Q: What does hybrid DFT (HSE06) give for AlSb2S4Br (C2/m, No. 12)?
A: The computed E_gap is 1.9 eV.

Q: What does DFT (r2SCAN) give for BaTi2O5 (Pnma)?
A: The calculated density is 4.72 g/cm^3, the formation energy ΔE_cp relative to the most competing phases is 1 meV/atom and the crystal binding energy relative to isolated atoms is 6.60 eV per atom.
In experiments on BaTi2O5 (monoclinic, C2), the density is 5.2 g/cm³ (single crystal).

Task: estimate the DFT (r2SCAN) result for ZrW7 (Im-3m, No. 229).
Answer: formation energy per atom 0.0 eV per atom

Task: estimate the DFT (r2SCAN) result for TiV2C3 (C2/m).
Answer: calculated density 5.55 g/cm^3, formation energy ΔE_cp relative to the most competing phases 44 meV/atom, crystal binding energy relative to isolated atoms 6.83 eV per atom and DOS at the Fermi level 0.46 per eV per atom

Task: estimate the DFT (r2SCAN) result for NdFe2Ge2 (I4/mmm, No. 139).
Answer: rigidity modulus 55 GPa and elastic modulus 140 GPa

Q: What does r2SCAN+rVV10 give for the (10-10) face of Ba3SnN (P63/mmc, No. 194)?
A: The surface energy γ is 0.5 J m-2.

Task: estimate the r2SCAN+rVV10 result for MnNbOF5·4H2O (P21, No. 4).
Answer: net magnetic moment μ 0.0 μ_B/atom

Task: estimate the AMSET (on HSE06's bands) result for Ag2CdGeTe4 (I-4, No. 82) (light: sun, lifetime: 1, gap: HSE06, bands: hse06).
Answer: electron drift mobility in the PV cell 1980.0 cm² V⁻¹ s⁻¹ and hole mobility in the cell 130.3 cm² V⁻¹ s⁻¹